First-principles data

MoOF$_{4}$ + Si$_{2}$H$_{6}$ → MoO(SiH$_{3}$)F$_{3}$ + SiH$_{3}$F (silylation, gas phase) by ωB97X-D3(BJ) → new Mo–Si bond length in the first product 2.55 angstrom, MBO of the newly formed Mo–Si bond in product 1 0.92, q_Mo (Hirshfeld, product 1) 0.92 e, length of the newly formed Si–F bond in the second product 1.61 angstrom, Mayer's bond order for the new silicon-fluorine bond in the second-listed product 1.06, q$_{Hirshfeld}$(Si) in product 2 0.43 e
the gas-phase silylation MoHCp(CO)3 + SiH4 → Mo(SiH3)Cp(CO)3 + H2 by ωB97X-D3(BJ) → new Mo–Si bond length in the first product 2.54 angstrom, MBO of the newly formed Mo–Si bond in product 1 0.81, q_Mo (Hirshfeld, product 1) 0.29 e, r(H-H) for the newly formed bond in product 2 0.76 angstrom, H–H Mayer bond order (newly formed bond, second product) 1.00
MoF$_{6}$ + SiHCl$_{3}$ → Mo(SiCl$_{3}$)F$_{5}$ + HF (silylation, gas phase) by ωB97X-D3(BJ) → new Mo–Si bond length in the first product 2.53 angstrom, MBO of the newly formed Mo–Si bond in product 1 0.85, q_Mo (Hirshfeld, product 1) 0.94 e, length of the newly formed H–F bond in the second product 0.93 angstrom, Mayer's bond order for the new hydrogen-fluorine bond in the second-listed product 0.97